Calculated properties

| Crystal | Symmetry | System | Method | Result |
|---|---|---|---|---|
| MnCo3Ga4 | P4/mmm | - | r2SCAN | magnetic moment 0.27 μB per atom |
| Rb2TiTeS2(111) | Cmcm | - | r2SCAN+rVV10 | ionization energy 4.40 eV |
| CrCoSi | Pnma | - | r2SCAN | shear modulus 125 GPa; Young's modulus 301 GPa |
| Tl2InGaTe4 | I-42m | - | r2SCAN+rVV10 | bulk modulus 28 GPa |
| Hf2Bi | C2/m | nonmagnetic calculation | r2SCAN+rVV10 | density 13.71 g/cm³; cohesive energy 5.48 eV/atom; states at Fermi level 0.637 per eV per atom |
| BaPd3Sn2 | P6mm | - | r2SCAN | density 8.51 g/cm³; energy above competing phases 42 meV/atom; cohesive energy 4.13 eV/atom; states at Fermi level 0.401 per eV per atom |
| La4GaTe3 | P2/c | - | phonons alone in r2SCAN, at 300 K | mean free path of electrons at 300 K in r2SCAN 7.9 nm |
| orthorhombic Sr2Si | - | - | HSEsol | calculated band gap 0.74 eV |